First-principles data

Q: What does r2SCAN give for Zr₄NbTe₄ in I4/m, no. 87?
A: The imaginary part of the dielectric constant due to interband transitions at 0.5 eV is 52, the imaginary part of the dielectric constant due to interband transitions at 0.75 eV is 37, the imaginary part of the dielectric constant due to interband transitions at 1 eV is 29, the imaginary part of the dielectric constant due to interband transitions at 1.25 eV is 25, the imaginary part of the dielectric constant due to interband transitions at 1.5 eV is 24 and the imaginary part of the dielectric constant due to interband transitions at 2 eV is 13.

Q: What does r2SCAN give for Mg₃ZrPd₁₂ in P4/mmm, no. 123?
A: The imaginary part of the dielectric constant due to interband transitions at 0.5 eV is 101, the imaginary part of the dielectric constant due to interband transitions at 0.75 eV is 46, the imaginary part of the dielectric constant due to interband transitions at 1 eV is 23, the imaginary part of the dielectric constant due to interband transitions at 1.25 eV is 17, the imaginary part of the dielectric constant due to interband transitions at 1.5 eV is 17 and the imaginary part of the dielectric constant due to interband transitions at 2 eV is 26.